Computed values

Task: estimate the r²SCAN result for Ge5SbY8 [I-4, tetragonal].
Answer: formation enthalpy -1.03 eV atom⁻¹

Q: What does r²SCAN give for Pt8SnSr3 [R3m, rhombohedral]?
A: The density of electronic states at εF is 0.54 per eV per atom.

Q: What does r²SCAN give for Sc2Rh2O7 [Fd-3m]?
A: The formation enthalpy is -2.20 eV atom⁻¹.

Q: What does r²SCAN give for Sc5AgIn6 [Immm]?
A: The number of 3d electrons per scandium atom in filled states is 1.9, the band center ε_3d − EF of occupied Sc states is -1.43 eV, the number of 4d electrons per silver atom in filled states is 9.8, the band center ε_4d − EF of occupied Ag states is -4.96 eV, the number of 5s electrons per indium atom in filled states is 1.2 and the band center ε_5s − EF of occupied In states is -5.83 eV.